r2SCAN+rVV10 run on K₂VSe₂S (P-1, no. 2) finished: electron density of states mass = 3.0 m_e, effective density of conduction states at 300 K = 1.3e+20 per cm³, distance to the next conduction band = 0.37 eV, hole mass = 6.9 m_e, hole density of states mass = 8.6 m_e, effective density of valence states at 300 K = 6.3e+20 per cm³
r2SCAN+U run on ZnMnIn₂O₆ (R3, no. 146) finished: electron density of states mass = 3.3 m_e, effective density of conduction states at 300 K = 1.5e+20 per cm³, distance to the next conduction band of its spin = 0.58 eV, distance to the conduction bottom of the other spin = 0.79 eV, hole mass = 4.8 m_e, hole density of states mass = 10 m_e
r2SCAN meta-GGA run on pyrochlore neodymium ruthenate finished: electron density of states mass = 1.2 m_e, effective density of conduction states at 300 K = 3.5e+19 per cm³, distance to the next conduction band of its spin = 0.21 eV, hole mass = 4.8 m_e, hole density of states mass = 3.8 m_e, effective density of valence states at 300 K = 1.9e+20 per cm³
r2SCAN meta-GGA run on Tl₃SrZn₂F₉ (P-3m1, no. 164) finished: electron density of states mass = 1.2 m_e, effective density of conduction states at 300 K = 3.1e+19 per cm³, distance to the next conduction band = 0.83 eV, hole mass = 3.2 m_e, hole density of states mass = 5.7 m_e, effective density of valence states at 300 K = 3.4e+20 per cm³
r2SCAN+rVV10 run on Rb2LiYCl6 (Fm-3m) finished: electron density of states mass = 3.9 m_e, effective density of conduction states at 300 K = 2e+20 per cm³, distance to the next conduction band = 0.00 eV, hole mass = 2.0 m_e, hole density of states mass = 7.8 m_e, effective density of valence states at 300 K = 5.5e+20 per cm³
r2SCAN+rVV10 run on FrCrTe2 (R3m) finished: electron density of states mass = 6.6 m_e, effective density of conduction states at 300 K = 4.2e+20 per cm³, distance to the next conduction band of its spin = 0.17 eV, hole mass = 0.95 m_e, hole density of states mass = 2.1 m_e, effective density of valence states at 300 K = 7.7e+19 per cm³
r2SCAN+rVV10 run on PuH₂Cl₆ (C2/c, no. 15) finished: electron density of states mass = 9.9 m_e, effective density of conduction states at 300 K = 7.8e+20 per cm³, distance to the next conduction band of its spin = 0.00 eV, distance to the conduction bottom of the other spin = 1.13 eV, hole mass = 14 m_e, hole density of states mass = 8.0 m_e
r2SCAN+rVV10 run on Co(IO₃)₂·4H₂O (P2₁/c, no. 14) finished: electron density of states mass = 15 m_e, effective density of conduction states at 300 K = 1.5e+21 per cm³, distance to the next conduction band of its spin = 0.00 eV, distance to the conduction bottom of the other spin = 0.50 eV, hole mass = 42 m_e, hole density of states mass = 18 m_e
r2SCAN meta-GGA run on Ba3SrBi2O9 (P-3m1) finished: electron density of states mass = 0.26 m_e, effective density of conduction states at 300 K = 3.4e+18 per cm³, distance to the next conduction band = 4.16 eV, hole mass = 2.6 m_e, hole density of states mass = 6.3 m_e, effective density of valence states at 300 K = 4e+20 per cm³
r2SCAN meta-GGA run on Li₄BiCuO₆ (C2, no. 5) finished: electron density of states mass = 17 m_e, effective density of conduction states at 300 K = 1.8e+21 per cm³, distance to the next conduction band of its spin = 0.02 eV, hole mass = 7.1 m_e, hole density of states mass = 14 m_e, effective density of valence states at 300 K = 1.3e+21 per cm³
r2SCAN+rVV10 run on GdAt₂Br (C2/m, no. 12) finished: electron density of states mass = 41 m_e, effective density of conduction states at 300 K = 6.5e+21 per cm³, distance to the next conduction band of its spin = 0.02 eV, hole mass = 0.94 m_e, hole mass within layers = 1.1 m_e, hole density of states mass = 1.1 m_e
r2SCAN+rVV10 run on Cs₂MnS₂ (Ibam, no. 72) finished: electron density of states mass = 0.82 m_e, effective density of conduction states at 300 K = 1.9e+19 per cm³, distance to the next conduction band of its spin = 0.31 eV, hole mass = 6.8 m_e, hole density of states mass = 8.1 m_e, effective density of valence states at 300 K = 5.8e+20 per cm³
r2SCAN meta-GGA run on Sc2Te2S2O13 (P-1) finished: electron density of states mass = 2.7 m_e, effective density of conduction states at 300 K = 1.1e+20 per cm³, distance to the next conduction band = 0.34 eV, hole mass = 9.1 m_e, hole density of states mass = 8.2 m_e, effective density of valence states at 300 K = 5.9e+20 per cm³
r2SCAN meta-GGA run on Ta2Si2O8(SO4) (Cc) finished: electron density of states mass = 7.9 m_e, effective density of conduction states at 300 K = 5.6e+20 per cm³, distance to the next conduction band = 0.02 eV, hole mass = 4.4 m_e, hole density of states mass = 6.1 m_e, effective density of valence states at 300 K = 3.8e+20 per cm³
r2SCAN+rVV10 run on Cd2Ge2As3P (C2) finished: electron density of states mass = 0.045 m_e, effective density of conduction states at 300 K = 2.4e+17 per cm³, distance to the next conduction band = 0.92 eV, hole mass = 0.23 m_e, hole density of states mass = 0.27 m_e, effective density of valence states at 300 K = 3.6e+18 per cm³
r2SCAN+rVV10 run on C16H14S4 (P21/c) finished: electron density of states mass = 3.2 m_e, effective density of conduction states at 300 K = 1.4e+20 per cm³, distance to the next conduction band = 0.00 eV, hole mass = 5.6 m_e, hole density of states mass = 5.3 m_e, effective density of valence states at 300 K = 3.1e+20 per cm³
r2SCAN+rVV10 run on SrBrCl (P21/m) finished: electron density of states mass = 0.37 m_e, effective density of conduction states at 300 K = 5.7e+18 per cm³, distance to the next conduction band = 0.25 eV, hole mass = 2.0 m_e, hole density of states mass = 4.6 m_e, effective density of valence states at 300 K = 2.5e+20 per cm³
r2SCAN+U run on SrMnF4 (Cmcm) finished: electron density of states mass = 0.61 m_e, effective density of conduction states at 300 K = 1.2e+19 per cm³, distance to the next conduction band of its spin = 1.83 eV, hole mass = 13 m_e, hole density of states mass = 18 m_e, effective density of valence states at 300 K = 2e+21 per cm³
r2SCAN+U run on Na₂UV₂O₆ (C2/m, no. 12) finished: electron density of states mass = 5.9 m_e, effective density of conduction states at 300 K = 3.6e+20 per cm³, distance to the next conduction band of its spin = 1.22 eV, distance to the conduction bottom of the other spin = 1.31 eV, hole mass = 2.5 m_e, hole density of states mass = 4.4 m_e
r2SCAN+rVV10 run on Na₃La₂AcSe₆ (C2/m, no. 12) finished: electron density of states mass = 1.3 m_e, effective density of conduction states at 300 K = 3.6e+19 per cm³, distance to the next conduction band = 0.27 eV, hole mass = 1.4 m_e, hole density of states mass = 4.1 m_e, effective density of valence states at 300 K = 2.1e+20 per cm³
r2SCAN+U run on Mn₂Fe₅Si₈O₂₄ (Pnnm, no. 58) finished: electron density of states mass = 16 m_e, effective density of conduction states at 300 K = 1.6e+21 per cm³, distance to the next conduction band of its spin = 0.00 eV, distance to the conduction bottom of the other spin = 1.94 eV, hole density of states mass = 17 m_e, effective density of valence states at 300 K = 1.8e+21 per cm³
r2SCAN meta-GGA run on titanium pyrophosphate (C2/c, no. 15) finished: electron density of states mass = 5.0 m_e, effective density of conduction states at 300 K = 2.8e+20 per cm³, distance to the next conduction band = 0.03 eV, hole mass = 5.8 m_e, hole density of states mass = 7.6 m_e, effective density of valence states at 300 K = 5.3e+20 per cm³
r2SCAN meta-GGA run on CaMnOSe (Pca2₁, no. 29) finished: electron density of states mass = 0.44 m_e, effective density of conduction states at 300 K = 7.3e+18 per cm³, distance to the next conduction band of its spin = 0.04 eV, hole mass = 4.5 m_e, hole density of states mass = 4.5 m_e, effective density of valence states at 300 K = 2.4e+20 per cm³
r2SCAN+rVV10 run on AgAl3As2Te2 (P-4m2) finished: electron density of states mass = 0.71 m_e, effective density of conduction states at 300 K = 1.5e+19 per cm³, distance to the next conduction band = 0.19 eV, hole mass = 0.71 m_e, hole density of states mass = 4.1 m_e, effective density of valence states at 300 K = 2.1e+20 per cm³
r2SCAN+U run on SrSnVO₅ (C2/c, no. 15) finished: electron density of states mass = 5.7 m_e, effective density of conduction states at 300 K = 3.4e+20 per cm³, distance to the next conduction band of its spin = 0.63 eV, hole mass = 6.9 m_e, hole density of states mass = 9.5 m_e, effective density of valence states at 300 K = 7.3e+20 per cm³
r2SCAN+U run on calcium manganese pyrophosphate (P-1, no. 2) finished: electron density of states mass = 0.52 m_e, effective density of conduction states at 300 K = 9.4e+18 per cm³, distance to the next conduction band of its spin = 0.45 eV, hole mass = 44 m_e, hole density of states mass = 18 m_e, effective density of valence states at 300 K = 1.9e+21 per cm³
r2SCAN meta-GGA run on Ca₃Ga₂N₄ (C2/c, no. 15) finished: electron density of states mass = 0.28 m_e, effective density of conduction states at 300 K = 3.7e+18 per cm³, distance to the next conduction band = 0.26 eV, hole mass = 0.80 m_e, hole density of states mass = 0.95 m_e, effective density of valence states at 300 K = 2.3e+19 per cm³
r2SCAN+rVV10 run on C₂₈H₂₂Cl₂CuN₆O₂S₂ (P-1, no. 2) finished: electron density of states mass = 7.2 m_e, effective density of conduction states at 300 K = 4.9e+20 per cm³, distance to the next conduction band of its spin = 0.91 eV, distance to the conduction bottom of the other spin = 0.99 eV, hole mass = 8.0 m_e, hole density of states mass = 4.2 m_e
r2SCAN+rVV10 run on C₂₂H₂₆CuF₆N₆O₂Si (P-1, no. 2) finished: electron density of states mass = 12 m_e, effective density of conduction states at 300 K = 1.1e+21 per cm³, distance to the next conduction band of its spin = 1.12 eV, distance to the conduction bottom of the other spin = 1.10 eV, hole density of states mass = 14 m_e, effective density of valence states at 300 K = 1.3e+21 per cm³
r2SCAN meta-GGA run on Ba₂Bi₂O₇ (Imma, no. 74) finished: electron density of states mass = 0.34 m_e, effective density of conduction states at 300 K = 4.9e+18 per cm³, distance to the next conduction band = 2.38 eV, hole mass = 2.2 m_e, hole density of states mass = 4.9 m_e, effective density of valence states at 300 K = 2.7e+20 per cm³
r2SCAN+rVV10 run on PbHg₂S₂I₂ (P4/mbm, no. 127) finished: electron density of states mass = 0.31 m_e, effective density of conduction states at 300 K = 4.3e+18 per cm³, distance to the next conduction band = 0.17 eV, hole mass = 1.7 m_e, hole density of states mass = 3.5 m_e, effective density of valence states at 300 K = 1.6e+20 per cm³
r2SCAN+rVV10 run on GdAuTe₂ (P-42₁m, no. 113) finished: electron density of states mass = 0.29 m_e, effective density of conduction states at 300 K = 3.9e+18 per cm³, distance to the next conduction band of its spin = 0.79 eV, hole mass = 0.43 m_e, hole density of states mass = 0.76 m_e, effective density of valence states at 300 K = 1.7e+19 per cm³